Computed values

Ta$_7$Cr [R$\bar{3}$m]; SevenNet-l3i5 (machine-learned potential) (remark: without LO-TO splitting); top optical phonon: 203 cm-1
ZrCo$_5$ [P6/mmm]; HSEsol (remark: doubtful; without LO-TO splitting); top optical phonon: 355 cm-1
CdFe$_3$N$_4$ [Pc]; MACE-MPA-0 (machine-learned potential) (remark: without LO-TO splitting); top optical phonon: 457 cm-1
LaSn$_2$TaO$_6$ [Fm$\bar{3}$m]; SevenNet-0 (machine-learned potential) (remark: without LO-TO splitting); top optical phonon: 801 cm-1
TiTaRu$_3$Al$_3$ [Pmm2]; PET-MAD-S 1.6 (machine-learned potential) (remark: without LO-TO splitting); top optical phonon: 410 cm-1
Ta5Cr4 [I4/mmm]; PET-OMat-S (machine-learned potential) (remark: without LO-TO splitting); top optical phonon: 279 cm-1
NiAg2CuO4 [P2/m]; CHGNet 0.3.0 (machine-learned potential) (remark: without LO-TO splitting); top optical phonon: 477 cm-1
Ga$_5$AlN$_2$Sb$_4$ [P3m1]; PET-MAD-S 1.6 (machine-learned potential) (remark: without LO-TO splitting); top optical phonon: 633 cm-1
Ba$_2$Ru$_4$As$_3$P [Amm2]; PBEsol (remark: without LO-TO splitting); top optical phonon: 380 cm-1
Co2NiCu4 [P1]; MACE-MPA-0 (machine-learned potential) (remark: without LO-TO splitting); top optical phonon: 231 cm-1
In$_7$P$_3$As$_3$Sb [Imm2]; MACE-MPA-0 (machine-learned potential) (remark: without LO-TO splitting); top optical phonon: 302 cm-1
WTiPt$_2$ [Cmmm]; EAM (force field) (remark: without LO-TO splitting); top optical phonon: 237 cm-1